Task: estimate the GGA-PBEsol result for an open step edge running parallel to [11-2] on Ti-terminated (111) terraces of TiN (Fm-3m) (unreconstructed, one layer high, from the vicinal (243) surface with terraces 8.9 Å wide, second lowest-energy edge termination in PBEsol at midway chemical potentials, whose least coordinated atom is Ti with 2 neighbours, stoichiometric).
Answer: reduction in step energy per period due to relaxation 376 meV, additional missing neighbours per period along the step compared with the terraces (within 2.53 Å) 2, period along the step edge 5.16 Å and height difference between adjacent terraces 2.43 Å